Computed values

crystal  case  functional  remark  germanium-73 hyperfine tensor eigenvalue closest to zero [MHz]  germanium-73 hyperfine tensor eigenvalue with the middle absolute value [MHz]  ⁷³Ge principal hyperfine coupling constant (largest in magnitude) [MHz]
germanium  Si–H defect pair (Si_Ge–H_i), at the measured lattice, charge 0, spin 1/2, about C3v symmetry, nucleus: Ge with 4 Ge at 2.44 to 2.45 Å, 7.66 Å from the atom with the most spin, mean of 3 alike  HSE06 hybrid DFT  this charge is never the stable one; probably depends on the cell's size; the isotropic part lacks core polarization  -7.18  -7.24  -7.74
tetragonal germanium dioxide  Ga–vacancy defect pair (Ga_Ge–V_O), charge 0, spin 1/2, about Cs symmetry, nucleus: Ge with 5 O at 1.79 to 1.85 Å, 3.63 Å from the atom with the most spin  HSE06 hybrid DFT  this charge is never the stable one; the isotropic part lacks core polarization  -17.5  -17.6  -21.2
zincblende SiGe  Co interstitial (Co_i), an ordered alloy, charge +1, spin 1, about Td symmetry, nucleus: Ge with 4 Si at 2.40 Å, 4.86 Å from the atom with the most spin, mean of 4 alike  HSE06 hybrid DFT  the isotropic part lacks core polarization  1.20  1.20  1.36